Compound	Space group	Functional	Remark	E_form [eV atom⁻¹]
Hg2Cd3Se2S3	Imm2	r2SCAN	-	-0.54
SnAg3La4	I4/mmm	LDA	doubtful: it includes the strain energy of another functional's geometry	-0.35
Ca2SnO4 (calcium orthostannate)	Pbam	HSE06	-	-2.53
Hf2Nb2Ta3TiC8	P1	r²SCAN+SOC	doubtful: it includes the strain energy of another functional's geometry	-0.89